formula	symmetry	system	functional	result
WPd₂	Immm	biaxially strained by +3% in the (001) plane, cell otherwise fixed	r2SCAN+D3(BJ)	density of states within about 0.2 eV of the Fermi level 0.562 states/eV per atom; mean Fermi velocity 5.224 10⁵ m/s; energy relative to the unstrained cell 48.29 meV/atom; mean in-plane stress, positive in tension 16.29 GPa
AgCuZnGeTe₄	I-4	biaxially strained by +1.5% in the (001) plane, cell otherwise fixed	r2SCAN+SOC	density of states within about 0.2 eV of the Fermi level 0.073 states/eV per atom
BaInGa₃	I-4m2	-	r2SCAN-L	density of states within about 0.2 eV of the Fermi level 0.243 states/eV per atom
ZnGePAs	R3m	at 1 gigapascals	PBEsol	density of states within about 0.2 eV of the Fermi level 0.080 states/eV per atom
Hf3Mn2In	Cmmm	-	optPBE-vdW	density of states within about 0.2 eV of the Fermi level 0.772 states/eV per atom; shear modulus (Hill average) 55.64 GPa; Young's modulus (Hill average) 147.2 GPa; Poisson's ratio (Hill average) 0.323; longitudinal speed of sound in a polycrystal 4.245 km/s; transverse speed of sound in a polycrystal 2.172 km/s
Hf₃MnP₄	P3m1	-	HSE06	density of states within about 0.2 eV of the Fermi level 0.242 states/eV per atom
PtRhAl2	I-4m2	on the lattice of PtNiAl2	r2SCAN+rVV10	density of states within about 0.2 eV of the Fermi level 0.393 states/eV per atom; mean Fermi velocity 6.234 10⁵ m/s; Drude plasma energy (mean over directions) 6.031 eV; Drude plasma energy (in the basal plane) 6.259 eV; Drude plasma energy (along c) 5.546 eV; resistivity times mean free path, ρλ (mean over directions) 9.665 10⁻¹⁶ Ω m²
Ti4ZnC2Sb	P-6m2	on the lattice of Ti4AuC2Sb	vdW-DF-cx	density of states within about 0.2 eV of the Fermi level 0.536 states/eV per atom
MgTi5	P-6m2	at 5 GPa	optB88-vdW	density of states within about 0.2 eV of the Fermi level 1.015 states/eV per atom
Mo₄Cu₃Pt	Cmm2	with the lattice vectors of Mo₄Ir₃Pt	r2SCAN	density of states within about 0.2 eV of the Fermi level 0.624 states/eV per atom
Ti2N	Pmmn	on the lattice of Mo2N	PBEsol	density of states within about 0.2 eV of the Fermi level 0.887 states/eV per atom; Drude plasma energy (mean over directions) 3.775 eV; resistivity times mean free path, ρλ (mean over directions) 9.902 10⁻¹⁶ Ω m²
Zr4TiGa	P4/mmm	-	HSE06	density of states within about 0.2 eV of the Fermi level 0.857 states/eV per atom; shear modulus (Hill average) 45.36 GPa; Young's modulus (Hill average) 118.7 GPa; elastic constant C11 168.6 GPa; elastic constant C12 50.36 GPa; elastic constant C13 87.83 GPa
GeSi5C2	Amm2	-	LDA	density of states within about 0.2 eV of the Fermi level 0.141 states/eV per atom
SnY3C	Pm-3m	-	LDA	density of states within about 0.2 eV of the Fermi level 0.445 states/eV per atom
BaMg2Cu2	I4/mmm	+0.75% uniaxial strain along [001]	PBEsol	density of states within about 0.2 eV of the Fermi level 0.572 states/eV per atom; energy relative to the unstrained cell 0.090 meV/atom; uniaxial stress, positive in tension 0.273 GPa
CuIr₃	Cmmm	under uniaxial strain of +2.4% in the [100] direction	optB88-vdW	density of states within about 0.2 eV of the Fermi level 1.620 states/eV per atom; mean Fermi velocity 2.969 10⁵ m/s; energy relative to the unstrained cell 7.208 meV/atom; uniaxial stress, positive in tension 6.421 GPa
Hf₂SnAs₃	P-4m2	with the lattice vectors of Hf₂GeAs₃	LDA	density of states within about 0.2 eV of the Fermi level 0.262 states/eV per atom
ZrRhPdAl	F-43m	-	mBEEF	density of states within about 0.2 eV of the Fermi level 0.624 states/eV per atom; mean Fermi velocity 4.321 10⁵ m/s
Ti₄GeC₂S	P-6m2	-	PBEsol	density of states within about 0.2 eV of the Fermi level 0.372 states/eV per atom; shear modulus (Hill average) 129.8 GPa; Young's modulus (Hill average) 313.2 GPa; elastic constant C11 329.3 GPa; elastic constant C12 92.46 GPa; elastic constant C13 104.6 GPa
Heusler FeCo₂Ga	-	ε_biax = +1.6% in the (001) plane	r2SCAN	density of states within about 0.2 eV of the Fermi level 0.442 states/eV per atom; mean Fermi velocity 4.558 10⁵ m/s; spin polarisation near the Fermi level -16.98 %; largest spin moment on one atom 2.974 μB; energy relative to the unstrained cell 4.834 meV/atom; mean in-plane stress, positive in tension 3.913 GPa
Ti₃N	Cmmm	-	WC	density of states within about 0.2 eV of the Fermi level 0.626 states/eV per atom; mean Fermi velocity 2.793 10⁵ m/s
Ga₂SbS₄	I4/m	-	LDA	density of states within about 0.2 eV of the Fermi level 0.552 states/eV per atom
AuB	P-3m1	-	r2SCAN	density of states within about 0.2 eV of the Fermi level 0.340 states/eV per atom; mean Fermi velocity 8.639 10⁵ m/s; Drude plasma energy (mean over directions) 8.178 eV; Drude plasma energy (in the basal plane) 8.462 eV; Drude plasma energy (along c) 7.576 eV; resistivity times mean free path, ρλ (mean over directions) 7.701 10⁻¹⁶ Ω m²
Nb₃MoRu₂	Cmmm	ε_biax = +1.5% in the (001) plane	PBEsol	density of states within about 0.2 eV of the Fermi level 0.761 states/eV per atom; energy relative to the unstrained cell 8.139 meV/atom; mean in-plane stress, positive in tension 5.590 GPa
Sr3N2	P-3m1	-	PBEsol	density of states within about 0.2 eV of the Fermi level 0.854 states/eV per atom
Zr₂CoSi₂	C2/m	under uniaxial strain of -3% in the [100] direction	HSE06	density of states within about 0.2 eV of the Fermi level 0.424 states/eV per atom; energy relative to the unstrained cell 11.57 meV/atom; uniaxial stress, positive in tension -8.113 GPa
Nb₂Ru₅Ir	Amm2	with the lattice vectors of V₂Ru₅Ir	HSEsol	density of states within about 0.2 eV of the Fermi level 0.737 states/eV per atom
Sc₃GaO	Pm-3m	-	HSE06	density of states within about 0.2 eV of the Fermi level 0.480 states/eV per atom
TaNb5Fe2	I4/mmm	-	PBEsol	density of states within about 0.2 eV of the Fermi level 0.801 states/eV per atom; spin polarisation near the Fermi level 17.53 %; shear modulus (Hill average) 60.88 GPa; Young's modulus (Hill average) 165.8 GPa; elastic constant C11 283.1 GPa; elastic constant C12 179.4 GPa
CsCdBi	P4/nmm	-	HSE06	density of states within about 0.2 eV of the Fermi level 0.068 states/eV per atom
Pt₂CuB	P-3m1	with the lattice vectors of Pt₂AgB	LDA	density of states within about 0.2 eV of the Fermi level 0.285 states/eV per atom; mean Fermi velocity 6.503 10⁵ m/s
ordered GeAs₀.₂₅P₀.₇₅	I4mm	at 3 gigapascals	PBEsol	density of states within about 0.2 eV of the Fermi level 0.211 states/eV per atom